DFT results

| Compound | Space group | System | Method | Remark | Substitution energy E_sub [eV] |
|---|---|---|---|---|---|
| GeScTe3 | - | I_Te (next to 3 Ge and 3 Sc) in a sheet, sublattice concentration 1/12 | r2SCAN+SOC | doubtful: it includes the strain energy of another functional's geometry | -0.8 |
| ordered Fe2CoSn0.5Si0.5 | P-4m2, No. 115 | Ru_Fe (13-fold site), sublattice concentration 1/16 | DFT (r2SCAN) | - | -0.5 |
| BiFO2Pb | P2_1/m, No. 11 | Li_Pb, sublattice concentration 1/6 | DFT-PBEsol | - | 0.0 |
| A15 Mo3Pt | Pm-3n, No. 223 | Au_Pt, sublattice concentration 1/8 | DFT-PBEsol | - | 1.0 |
| Cl2O6Sr | Fdd2, No. 43 | Br_Cl, sublattice concentration 1/8 | DFT-PBEsol | - | 0.4 |
| InPd4Sc2Y | R-3m, No. 166 | Hf_Y, sublattice concentration 1/4 | mBEEF | - | 0.0 |
| RuSn3Sr | I4mm, No. 107 | Pb_Sn (6-fold site), sublattice concentration 1/15 | r2SCAN+rVV10+SOC | doubtful: it includes the strain energy of another functional's geometry | 0.4 |
| Sc9ZrAl2 | P4/mmm | Ga substituting for Al, 1 in 4 | PET-OMat-S (machine-learned potential) | - | -0.3 |
| B2Ir2LaN | I4/mmm, No. 139 | P_N, sublattice concentration 1/5 | r2SCAN+D3(BJ)+SOC | - | 2.1 |
| tetragonal LaO4V | - | Nb_La, sublattice concentration 1/6 | DFT-PBEsol | - | 5.6 |
| HfSe3 | P2_1/m, No. 11 | Au_Hf, sublattice concentration 1/8 | MACE-MPA-0 (machine-learned potential) | doubtful: it includes the strain energy of another functional's geometry | 5.3 |
| MgSeTe5Zn5 | P3m1, No. 156 | Au_Mg, sublattice concentration 1/4 | DFT-PBEsol | - | 2.9 |